First-principles data

Within r2SCAN, substitutional Ge on the Bi site (Ge$_\text{Bi}$) in a sheet of SrBiSe$_2$F (1-in-4 replacement) is found to have a d$_{avg}$ (doped site to nearest atom) of 2.363 Å.
Substitutional W on the Ag site (W$_\text{Ag}$) in orthorhombic AgCNS (12.5% W substitution) was studied in PBEsol, where its d$_{avg}$ (doped site to nearest atom) equals 1.909 Å and its atomic volume change ΔΩ/Ω$_0$ equals 0.105 %.
Within r2SCAN, substitutional Cl on the O site (Cl$_\text{O}$) in Ba$_2$LaRhO$_6$ (space group #225) (1-in-18 replacement) is found to have a d$_{avg}$ (doped site to nearest atom) of 2.259 Å and an atomic volume change ΔΩ/Ω$_0$ of 4.327 %.
Substitutional Te on the I site (Te$_\text{I}$) (site 2 of 4) in RaI$_4$ (space group #2) (1-in-24 replacement) was studied in r2SCAN, where its d$_{avg}$ (doped site to nearest atom) equals 2.776 Å.
Within r2SCAN, substitutional S on the F site (S$_\text{F}$) (site 3 of 3) in SrGaF$_5$ (space group #15) (1-in-20 replacement) is found to have a d$_{avg}$ (doped site to nearest atom) of 2.295 Å and an atomic volume change ΔΩ/Ω$_0$ of -5.134 %.
Substitutional Al on the C site (Al$_\text{C}$) (2-fold site) in CsC$_2$N$_5$ (space group #15) (1-in-8 replacement) was studied in r2SCAN, where its d$_{avg}$ (doped site to nearest atom) equals 1.779 Å and its atomic volume change ΔΩ/Ω$_0$ equals 7.353 %.
Substitutional Br on the F site (Br$_\text{F}$) in PtS$_4$F (space group #2) (1-in-4 replacement) was studied in rVV10, where its d$_{avg}$ (doped site to nearest atom) equals 2.310 Å and its atomic volume change ΔΩ/Ω$_0$ equals 5.210 %.
Substitutional Br on the O site (Br$_\text{O}$) (3-fold site) in LuSeO$_3$F (space group #11) (1-in-12 replacement) was studied in HSE06, where its d$_{avg}$ (doped site to nearest atom) equals 2.694 Å and its atomic volume change ΔΩ/Ω$_0$ equals 3.679 %.
Substitutional S on the O site (S$_\text{O}$) (site 4 of 4) in La$_2$ZnO$_4$ (space group #12) (6.25% S substitution) was studied in HSE06, where its d$_{avg}$ (doped site to nearest atom) equals 2.164 Å and its atomic volume change ΔΩ/Ω$_0$ equals 2.504 %.
Substitutional O on the F site (O$_\text{F}$) in Rb$_2$NbF$_6$ (space group #164) (5.56% O substitution) was studied in r2SCAN, where its d$_{avg}$ (doped site to nearest atom) equals 1.752 Å.
Substitutional As on the O site (As$_\text{O}$) in Ba$_2$SrSeO$_6$ (space group #225) (1-in-24 replacement) was studied in r2SCAN, where its d$_{avg}$ (doped site to nearest atom) equals 2.242 Å and its atomic volume change ΔΩ/Ω$_0$ equals 5.553 %.